With HSE06, we obtain for an In vacancy near the Al$_{2}$O$_{3}$/cation-terminated In$_{0.5}$Ga$_{0.5}$As(001) interface (6.4 Å into the In0.5Ga0.5As from interface 2, the lower cation-terminated (001) face of In0.5Ga0.5As against Al2O3, at a site bonded to 4 As) (remark: one site in one model; one charge is only metastable; the defect moves or rebonds away from this site; this method missed its lab check) an energy of the +3/+2 transition level relative to the valence-band edge of In$_{0.5}$Ga$_{0.5}$As of 0.64 eV, a trap level (+3/+2) below E$_{C}$ of In$_{0.5}$Ga$_{0.5}$As of -0.12 eV, an E$_{t}$ − E$_{v}$ (+3/+2), a-Al$_{2}$O$_{3}$ of 2.53 eV, a separation between the amorphous Al$_{2}$O$_{3}$ conduction-band edge and the +3/+2 trap level, E$_{C}$ − E$_{t}$ of 2.91 eV, an energy of the +2/+1 transition level relative to the valence-band edge of In$_{0.5}$Ga$_{0.5}$As of -0.29 eV and a trap level (+2/+1) below E$_{C}$ of In$_{0.5}$Ga$_{0.5}$As of 0.80 eV.
With r²SCAN with HSE06 band edges, we obtain for a substitutional Ni impurity at the Ta site (NiTa) in ferroelectric lithium metatantalate (space group R3c) (remark: a charge may not be stable; such peaks were too low in GaN; this method missed its lab check on levels) a vertical emission energy for radiative electron capture by the -2 state of 2.02 eV.